Computed values

compound  case  theory  remark  reaction energy for chemisorption from the gas, with reaction at the surface (negative = exothermic) [eV]
ClF3 adsorbed on fluorinated bixbyite Y2O3(111), with 3.1 bridging F per nm²  coverage 0.52 per nm², reacted: split into F2Cl (on Y) and F (on Y), 1 Cl-F bond opened  HSE06-D3//r²SCAN+rVV10  not checked against measurements; other products may be lower  -4.31
EtOH adsorbed on bare 4H-SiC(11-20)  coverage 0.93 per nm², reacted: split into C2H5O (on Si) and H (on C), 1 O-H bond opened  ωB97M-V//r²SCAN+rVV10  the same calculation in r2SCAN+rVV10 missed its lab check; other products may be lower  -3.56
O3 on unpassivated RuO2(110)  coverage 0.85 per nm², reacted: split into O2 (on Ru) and O (on Ru), 1 O-O bond opened  r²SCAN+rVV10  this method missed its lab check; the slab's magnetism is unchecked; the slab's magnetism is probably much exaggerated; other products may be lower  -4.09
CF2 adsorbed on Co(0001), with a full layer of H in fcc hollows  coverage 1.19 per nm², reacted: CHF2 (with H from the surface, on Co)  rev-vdW-DF2  not checked against measurements; other products may be lower  -1.60